Simulation summary

DFT-HSE06 run on YAgSe2 (P-421m, #113), (100)-oriented surface, 13.2 Å film finished: calculated electronic band gap = 2.3 eV
DFT-r2SCAN run on Sc3CoAg2 (Cmmm), (010) surface, 20.5 Å film finished: electron work function = 3.4 eV
PBEsol+D3(BJ) run on AgTeCl5F (I4mm, #107) finished: DOS within ~0.4 eV of E_F = 0.178 states/eV per atom
DFT-r2SCAN run on Zn2SiGeP4 (I-4) finished: hole eff. mass (directional harmonic avg.) = 0.293 mₑ, isotropic shear modulus μ (Hill approximation) = 57.45 GPa, aggregate Young's modulus Y (VRH) = 141.8 GPa, ΔH_mix relative to ZnSiP2 (I-42d) and ZnGeP2 (I-42d) = 0.214 meV/atom, isotropic Poisson ratio (VRH) = 0.234, aggregate compressional wave velocity V_P = 6.596 km s⁻¹
MS1 run on InAlSe3, two-dimensional (2D) nanosheet (remark: doubtful) finished: ionization potential (IP) = 6.4 eV
PBEsol+DMFT run on ScCoPt2 (P4/mmm, #123) finished: maximum PM-phase persistent d-shell moment = 1.339 μB, maximum instantaneous local moment of a d shell = 1.748 μB, quasi-particle mass in units of the bare band mass = 3.740
vdW-DF-C09 run on Y4As2PSb (Cmmm) finished: calculated electronic band gap = 0.0 eV
DFT-r2SCAN run on VSn2 (P6422, #181), (0001)-oriented surface, 7.3 Å film (remark: doubtful) finished: electron work function = 4.3 eV
DFT-PBEsol run on LaAu2 (Imma, #74) finished: DOS within ~0.2 eV of E_F = 0.772 states/eV per atom
DFT-r2SCAN run on Pt2NiCu5 (Pbam, #55), neutral Pt-on-Ni antisite, 32-atom cell finished: DOS within ~0.4 eV of E_F = 0.642 states/eV per atom
DFT-PBEsol run on Ti2Rh3 (I4/mmm, #139), (001)-oriented surface, 14.9 Å film finished: calculated electronic band gap = 0.0 eV
DFT-r2SCAN run on YInAl2N4 (I-4), neutral Y vacancy, 40-atom cell finished: average nearest-neighbor outward relaxation at the defect site = 0.139 Å, maximum host-atom displacement Δr_max = 0.139 Å